Calculated properties

polar o-HfO2 with 6.25% of the cations replaced by Lu and 1.56% of the O sites left vacant as compensation, ε = -2% (biaxial), (001) film, Hf30Lu2O63 SQS supercell, uniform P reversal, oxygen moving across the cation planes via a Pbcm structure / r²SCAN+rVV10 / volume per cation site at the transition state 32.24 Å^3 / computed VBM–CBM gap (at the transition state) 3.5 eV
polar o-ZrO2 with 6.25% of the cations replaced by La and 1.56% of the O sites left vacant as compensation, polar-phase (001) in-plane lattice, ε∥ = -3%, this phase in its lowest-energy epitaxial orientation, single quasirandom Zr30La2O63 supercell / r²SCAN+rVV10 / V per cation 33.99 Å^3 / average in-plane stress (positive = tensile, negative = compressive) -4.9 GPa
polar orthorhombic ZrO2 (Pca2₁) with N on 3.12% of anion sites, charge-compensated by vacancies on 1.56% of O sites, epitaxially matched to polar-phase (001) at -2% in-plane biaxial strain, oriented to minimize its own energy, Zr32O61N2 cell / r²SCAN+rVV10 / V per cation 33.88 Å^3 / average in-plane stress (positive = tensile, negative = compressive) -1.5 GPa
La,Nb-codoped polar orthorhombic ZrO2 (Pca2₁) with 6.25% La and 6.25% Nb on the cation sites, ε = +2% (biaxial), (001) film, Zr28La2Nb2O64 SQS supercell, uniform P reversal, oxygen moving across the cation planes via a Pbcm structure / r²SCAN+rVV10 / volume per cation site at the transition state 34.37 Å^3 / computed VBM–CBM gap (at the transition state) 3.3 eV
wurtzite Al0.67Sc0.33N alloyed with Mg and Ti at 4.17% and 4.17% of the cation sites, respectively, fully relaxed, one Al28Sc16Ti2Mg2N48 SQS, uniform switching through the layered hexagonal (P6_3/mmc) structure / r²SCAN+rVV10 / volume per cation site at the transition state 22.38 Å^3 / axial ratio c/a at the transition state 1.304 / computed VBM–CBM gap (at the transition state) 1.7 eV
polar o-Hf0.5Zr0.5O2 with 12.5% of the cations replaced by Sc and 3.12% of the O sites left vacant as compensation, polar-phase (001) in-plane lattice, ε∥ = -2%, this phase in its lowest-energy epitaxial orientation, single quasirandom Hf14Zr14Sc4O62 supercell / r²SCAN+rVV10 / V per cation 33.19 Å^3 / average in-plane stress (positive = tensile, negative = compressive) -2.8 GPa
Sn-doped polar orthorhombic HfO2 (Pca2₁) with Sn on 6.25% of cation sites, (001) thin film, -2% epitaxial strain, one Hf30Sn2O64 SQS supercell, lowest unconstrained path found for ferroelectric switching of 32 f.u. / r²SCAN+rVV10 / volume per cation site at the transition state 32.34 Å^3 / computed VBM–CBM gap (at the transition state) 4.7 eV
antipolar orthorhombic (Pbca) Hf0.5Zr0.5O2 with Y on 6.25% of the cation sites and H on 3.12% of the anion sites, stress-free, one quasi-random Hf15Zr15Y2O62H2 cell / r²SCAN+rVV10 / V per cation 33.53 Å^3